Calculations on an O atom (bonded to 3 Ga; 3.90 Å from the defect) at an O vacancy (charge +2; the missing O was bonded to 3 Ga; nearest metals Ga at 1.7 Å, Ga at 2.1 Å, Ga at 2.2 Å, Ga at 2.4 Å and Ga at 3.2 Å) in amorphous indium gallium oxide with an atomic In:Ga ratio of 1:5 with LAK on r²SCAN geometries (remark: such values missed their lab check; a learned potential made the glass) yield an oxygen-17 quadrupolar coupling C_Q of 4.78 MHz.
Calculations on an In atom (bonded to 5 O; 2.72 Å from the defect) at interstitial H (charge +1; as a hydroxyl; nearest metals In at 2.5 Å, In at 2.6 Å, In at 2.7 Å, In at 2.9 Å and In at 3.0 Å) in amorphous indium zinc oxide with an atomic In:Zn ratio of 5:1 with LAK on r²SCAN geometries (remark: such values missed their lab check, which had only other elements; a learned potential made the glass) yield a nuclear quadrupole interaction constant C_Q(¹¹⁵In) of 234 MHz.
With r²SCAN+rVV10, we obtain for polar orthorhombic (Pca21) ZrO2 with Sc on 6.25% of the cation sites and compensating vacancies on 1.56% of the O sites ((111) film at -1% biaxial strain, one quasi-random Zr30Sc2O63 cell, single domain, axis 1 the long one and 3 along the polarization as counted from fluorite) (remark: not checked against measurements) a piezoelectric tensor component e33 of -1.56 C m⁻², a piezoelectric tensor component e31 of -1.08 C m⁻², a piezoelectric tensor component e32 of -1.76 C m⁻², a piezoelectric tensor component e15 of -0.15 C m⁻² and a piezoelectric tensor component e24 of 0.73 C m⁻².
With optB88-vdW//r²SCAN+rVV10, we obtain for the reaction [C2H3O2]* + Mo(C6H6)2 → [C2H3O2]Mo(C6H6)* + C6H6 at a full inhibitor layer of acetic acid (bound by AcOH → C2H3O2* + ½ H2; 5.6 per nm²) on bare TiN(100) (1.78 nm² cell) (remark: not checked against measurements; a structure isn't fully relaxed; from a constrained structure, not a true saddle) a ΔE‡ relative to the separated reactants of 2.98 eV.
Calculations on an O atom (bonded to 2 Si at 1.63 to 1.65 Å with an angle of 143°; 4.8 Å from the defect's centre; 0.6 Å into the amorphous SiO2 from the interface) at a regular Si-Si bond with added S (charge 0; 1.6 Å into the Si from the interface) in a stack of SiO2 on Si(001) (model 2) with HSE06 (remark: one small model of the interface; the passivant doesn't stay bonded at the defect; the named bond stays whole, and another breaks) yield an IAO partial charge on O in the ground state of -0.90 e.
With optB88-vdW//rev-vdW-DF2, we obtain for a layer of atomically adsorbed zirconium on the Si termination of ZrSi2(021) (axis convention c < a < b) (slab area 0.92 × 10⁻¹⁴ cm² per cell) (remark: not checked against measurements; lies above a mixture of thinner and denser layers in rev-vdW-DF2) an average formation energy per adsorbate at a coverage of 3.3 nm⁻², relative to bulk Zr of -0.10 eV, an average formation energy per adsorbate at a coverage of 5.5 nm⁻², relative to bulk Zr of -0.04 eV, an average formation energy per adsorbate at a coverage of 6.6 nm⁻², relative to bulk Zr of -0.07 eV, an average formation energy per adsorbate at a coverage of 8.7 nm⁻², relative to bulk Zr of -0.15 eV and an average formation energy per adsorbate at a coverage of 10.9 nm⁻², relative to bulk Zr of -0.10 eV.
Calculations on the reaction OH* + CF3COOH → O2CCF3* + H2O (surface group's replacement) on hydroxylated α-Al2O3(0001), with 15.3 bridging OH per nm² (1.37 nm² cell) with rev-vdW-DF2//r²SCAN+rVV10 (remark: not checked against measurements) yield an E_rxn (separated products vs. separated reactants) of -0.26 eV.
Calculations on an In atom (bonded to 5 O; to 6 O without the defect; 2.65 Å from the defect) at an O vacancy holding one H (charge -1; as H on metal; the missing O was bonded to 1 In, 1 Ga and 2 Zn; nearest metals Zn at 1.9 Å, Zn at 2.1 Å, In at 2.7 Å, Ga at 2.7 Å and Zn at 3.1 Å) in amorphous InGaZnO4 with r2SCAN (remark: such values missed their lab check, which had only other elements; a learned potential made the glass; metals trap two of the electrons, and in HSE06 such forms are almost never as stable as charge +1) yield a nuclear quadrupole interaction constant C_Q(¹¹⁵In) of -196 MHz and an asymmetry parameter η of the electric field gradient tensor of 0.36.